InGaAsSb in #99, (001) biaxial strain, ε∥ = +1.5%, ε⊥ = 0 / HISS+SOC / D(E) averaged from about 0.2 eV below to about 0.2 eV above EF 0.293 states/eV per atom / Fermi-surface average of vF 9.345 10⁵ m/s / E_strain 4.376 meV per atom / mean in-plane stress (negative in compression) 1.777 GPa
CaAuO2 in #12 / r2SCAN / hole conductivity effective mass (directional harmonic mean) 0.618 mₑ
Ge2Si3C3 in #6 / MS-B86bl / V/N 13.1 Å³ per atom
Ca4ZnHg3As4 in #1 / r2SCAN / theoretical Eg 0.51 eV
CuPd2 in I4/mmm / PBEsol / θD^el 325.1 K
RbLiZnTe2 in #156 / PBEsol (remark: doubtful) / static dielectric constant κ 10.2
Cu3In in #221, in the Cu3Al lattice / LDA / D(E) averaged from about 0.2 eV below to about 0.2 eV above EF 0.246 states/eV per atom / Fermi-surface average of vF 12.62 10⁵ m/s
MnIrCo4 in #216 / PBEsol / D(E) averaged from about 0.2 eV below to about 0.2 eV above EF 0.935 states/eV per atom / arithmetic mean of the Voigt and Reuss shear moduli 103.2 GPa / Hill Young's modulus EH 270.1 GPa / elastic stiffness constant C11 346.3 GPa / elastic stiffness constant C12 180.4 GPa / elastic stiffness constant C44 119.4 GPa
tetragonal tungsten trioxide in #129, +4.5% shear deformation between [001] and [110] / PBEsol / min. optical phonon freq. at Γ (imag. as negative) -173.2 cm-1
Mo6Ge2P in #189, in the V6Ge2P lattice / r2SCAN / mean distance to the closest neighbouring atom 2.445 angstrom / average distance from the Mo site to the atoms in its nearest-neighbour shell 2.706 angstrom
CsCdTlCl6 in #149 / PBEsol / min. optical phonon freq. at Γ (imag. as negative) 41.22 cm-1 / ⟨ε∞⟩ 2.987 / n∞ (orientational average) 1.728
ZrP2O6F2 in P-3m1, +3% biaxial strain in the (0001) plane / r2SCAN+D3(BJ) (remark: doubtful) / cell parameter along the c axis 5.414 angstrom
NiAuPb2 in #164, (10-10) biaxial strain, ε∥ = -3.6%, ε⊥ = 0 / LDA / D(E) averaged from about 0.2 eV below to about 0.2 eV above EF 0.496 states/eV per atom / Fermi-surface average of vF 7.584 10⁵ m/s / E_strain 42.99 meV per atom / mean in-plane stress (negative in compression) -9.919 GPa
SrInAlSe4 in #125 / PBEsol / CBM effective mass 0.25 mₑ
MgAl2O4 in Cmcm, +0.75% uniaxial strain along [100] / LDA / theoretical Eg 5.13 eV
Zn2SSe in #160, (0001)-plane biaxial strain: +1% / HSE06 / theoretical Eg 2.61 eV
CdIn2SnO6 in #146, +3% [1-100] uniaxial strain / r2SCAN / E_strain 6.218 meV per atom / uniaxial tensile stress (negative in compression) 5.161 GPa
InGaBP3 in #186 / r2SCAN / ρ 4.195 g/cm³ / mean distance to the closest neighbouring atom 2.213 angstrom / unit-cell parameter a 3.727 angstrom / cell parameter along the c axis 18.97 angstrom / avg. NN distance at the B site (4 neighbors) 2.177 angstrom
La4N2S3 in C2/c, +1.5% uniaxial strain along [010] / PBEsol / static dielectric constant κ 21.0
Hf4AuSnN2 in #187 / OFR2 / heat of formation -1.21 eV atom⁻¹
VNb4 in #12 / HSE06 (remark: doubtful: it relaxed to a cell whose proportions differ from the given one's by over 8%) / V/N 17.0 Å³ per atom
MoSTe in R3m, +2% biaxial strain in the (0001) plane / TASK / theoretical direct band gap 1.366 eV
Ag2In2Sb in #164 / RPA@r2SCAN / heat of formation 0.10 eV atom⁻¹
SrYAu2Cu2 in #164 / rSCAN (remark: doubtful: it includes the strain energy of another functional's geometry) / heat of formation -0.54 eV atom⁻¹
Ti2WSi2 in #127 / LDA / V/N 14.1 Å³ per atom
Zn3SbI3 in #6 / MS-PBEl (remark: doubtful: it includes the strain energy of another functional's geometry) / heat of formation -0.36 eV atom⁻¹
ScAgS2 in #156 / HSE06 / CBM effective mass 0.90 mₑ
Mg2PbGeP2As2 in #5 / PET-MAD-S 1.6+D3(BJ) (machine-learned potential) / V/N 25.2 Å³ per atom
Al3BP3Sb in #25 / r2SCAN / theoretical Eg 0.00 eV
SnGeO2 in #129, +2% [100] uniaxial strain, lateral dimensions fixed / r2SCAN+rVV10 / mean distance to the closest neighbouring atom 2.138 angstrom / shortest center-to-vertex distance in the Sn coordination polyhedron 2.193 angstrom / maximum first-shell Sn–neighbour separation r_max 2.204 angstrom
Pd3IrGeSi3 in #146 / r2SCAN+rVV10 / D(E) averaged from about 0.2 eV below to about 0.2 eV above EF 0.315 states/eV per atom
cobalt(II) oxide (CoO) in #131, in the CrO lattice / HSE06 / total magnetic moment per atom 1.50 μB/atom